## β-quartz SiO2
HSE06 with spin-orbit coupling results
band gap by HSE06 with spin-orbit coupling: 7.49 eV

## In2GeSe (I-42d)
HSE06 with spin-orbit coupling results
band gap by HSE06 with spin-orbit coupling: 0.32 eV
inversion energy by HSE06 (negative if inverted): 0.34 eV

## zircon-type TaBO4
HSE06 with spin-orbit coupling results
band gap by HSE06 with spin-orbit coupling: 5.25 eV
topological band gap by HSE06: 0.00 eV

## RbCd4As3 (R-3m)
HSE06 with spin-orbit coupling results
band gap by HSE06 with spin-orbit coupling: 0.00 eV
inversion energy by HSE06 (negative if inverted): -0.04 eV